compound	symmetry	case	measured	method	remark	result
Ni$_{4}$Sb$_{4}$Sr$_{3}$	I$\bar{4}$2m, No. 121	Sr-site Ca, 1/9 substitution	-	PET-OMAD-S (machine-learned potential)	-	substitution energy E$_{sub}$ 0.0 eV
Ta3As	P1	neutral C interstitial, 32-atom cell, As-rich	-	GGA-PBEsol	-	formation enthalpy 0.6 eV
CSi$_{3}$Sn$_{2}$	Cm, No. 8	(010) slab, 7.7 Å thick film	-	r²SCAN	-	N(E) within ~0.2 eV of E$_{F}$ 0.449 states/eV per atom
Cr$_{3}$Cu$_{2}$SbSe$_{8}$	R$\bar{3}$m, No. 166	neutral Se vacancy (next to 2 Cr, 1 Cu and 1 Sb), cell size N$_{atoms}$ = 28	-	HSE	-	net magnetic moment of the simulation cell (spin only) 17.72 μ_B; max. atomic spin moment m$_{s}$ 3.213 μ_B
chalcopyrite GeMgP$_{2}$	-	Mg-site vanadium, 1/8 substitution	undoped GeMgP2 (sphalerite, F-43m): band gap 2.0 eV	HSE	-	calculated widest gap in the density of states around E$_{F}$ 1.126 eV; calculated energy of the lowest unoccupied state relative to the highest occupied state 0.000 eV; net magnetic moment of the simulation cell (spin only) 3 μ_B; max. atomic spin moment m$_{s}$ 2.466 μ_B
CsKS	P4/nmm	neutral K vacancy, 24-atom cell	-	HSE	-	net magnetic moment of the simulation cell (spin only) 1 μ_B; max. atomic spin moment m$_{s}$ 0.209 μ_B
AlCTi$_{2}$ MAX phase	-	Al-site Ru, 1/8 substitution	-	HSE	-	N(E) within ~0.4 eV of E$_{F}$ 0.410 states/eV per atom
MoO$_{2}$Sc	R$\bar{3}$m, No. 166	-	-	CHGNet 0.3.0 (machine-learned potential)	-	lowest zone-center optical phonon frequency (negative if imaginary) 107.8 cm⁻¹
LaNiP	P6$_{3}$/mmc, No. 194	-	-	r2SCAN+rVV10	-	N(E) within ~0.4 eV of E$_{F}$ 0.517 states/eV per atom
CoLaNiP$_{2}$	I$\bar{4}$m2, No. 119	(100) slab, 5.7 Å thick film	-	HSE12	doubtful	work function Φ 3.4 eV
B$_{4}$Mo$_{2}$NbV	Amm2, No. 38	B-site Ga (site 1 of 3), 1/12 substitution	-	r²SCAN	-	N(E) within ~0.4 eV of E$_{F}$ 0.419 states/eV per atom
Hf$_{2}$S$_{8}$SnV	P2/m, No. 10	nanosheet, 2-layer	-	r2SCAN+D3(BJ)	-	max. atomic spin moment m$_{s}$ 1.082 μ_B
Ge$_{4}$SSn$_{2}$Te$_{5}$	Pm, No. 6	-	-	HSE	-	calculated electronic band gap 0.4 eV
ordered HfS$_{1.5}$Te$_{0.5}$	C2/m, No. 12	nanosheet, 1 ML	-	HSE06+D3	-	electron affinity (EA) 4.8 eV
wurtzite SeZn	-	Zn-site Ta, 1/24 substitution	-	PET-OMat-S (machine-learned potential)	-	substitution energy E$_{sub}$ 3.2 eV
Ba$_{2}$BiNbO$_{6}$	C2/c, No. 15	Ba-site Sr (site 2 of 2), 1/8 substitution	-	GGA-PBEsol	-	a-axis lattice constant 8.450 angstrom; cell parameter along the b axis 8.587 angstrom; c 8.494 angstrom; ⟨d$_{NN}$⟩ (dopant site, 8-fold coordination) 2.824 angstrom; ΔV/V (per-atom volumes) -0.428 %
LaYGa2	P4/mmm	Hg substituting for Ga, 1 in 16	-	GGA-PBEsol	-	N(E) within ~0.4 eV of E$_{F}$ 0.609 states/eV per atom
Cu$_{2}$Si$_{2}$Sr	I4/mmm, No. 139	-	-	GGA-PBEsol	-	N(E) within ~0.2 eV of E$_{F}$ 0.318 states/eV per atom
AtCoO$_{6}$Sr	P312, No. 149	neutral O interstitial, cell size N$_{atoms}$ = 27	-	DD-RSH-CAM	doubtful	calculated widest gap in the density of states around E$_{F}$ 3.146 eV
ordered Zr$_{0.2}$Ti$_{0.8}$	I4/m, No. 87	-	-	r²SCAN	-	a-axis lattice constant 6.642 angstrom; c 4.190 angstrom; theoretical density 5.079 g/cm^3; mean nearest-neighbour (NN) spacing 2.864 angstrom; smallest interatomic separation 2.832 angstrom
AlGaHfTl	F222, No. 22	-	-	r²SCAN	-	theoretical density 10.53 g/cm^3; mean nearest-neighbour (NN) spacing 2.816 angstrom; mean separation ⟨d⟩ between aluminum and its 12 closest neighbors 3.009 angstrom; mean separation ⟨d⟩ between thallium and its 12 closest neighbors 3.009 angstrom
RhSnSr	P4/nmm, No. 129	(100) slab, 9.0 Å thick film	-	HSEsol	-	N(E) within ~0.2 eV of E$_{F}$ 0.338 states/eV per atom
BiCO$_{3}$	-	nanosheet	-	DFT-LDA	-	IP 5.6 eV
AcOPZn	P4/nmm, No. 129	(100) slab, 18.3 Å thick film	-	HSE	-	electron affinity (EA) 2.4 eV
tetragonal CeCu2Si2(100) surface	I4/mmm	4.0 Å thick film	-	GGA-PBEsol	-	work function Φ 3.9 eV
La$_{2}$O	P4/mmm, No. 123	-	-	r²SCAN	-	a-axis lattice constant 3.670 angstrom; c 5.139 angstrom
ordered In$_{0.5}$Ga$_{0.5}$S$_{0.125}$Se$_{0.875}$	Cm, No. 8	neutral S antisite on the In site (site 3 of 4), cell size N$_{atoms}$ = 48	-	DFT-LDA	doubtful	net magnetic moment of the simulation cell (spin only) 0.000 μ_B; max. atomic spin moment m$_{s}$ 0.000 μ_B
LuWO4	P2/c	-	-	GGA-PBEsol	-	N(E) within ~0.4 eV of E$_{F}$ 0.430 states/eV per atom
SbTeY$_{2}$	R$\bar{3}$m, No. 166	(11$\bar{2}$0) slab, 4.3 Å thick film	-	r²SCAN	-	work function Φ 3.3 eV
Rh4SiP	R-3m	Se substituting for P, 1 in 4	-	GGA-PBEsol	-	substitution energy E$_{sub}$ 1.8 eV
MoPtTaTi	I4/mmm, No. 139	-	-	PET-OMAD-S (machine-learned potential)	-	bulk modulus 208 GPa
RuSn$_{8}$	P$\bar{6}$2m, No. 189	-	-	r²SCAN	-	E$_{form}$ 0.1 eV atom⁻¹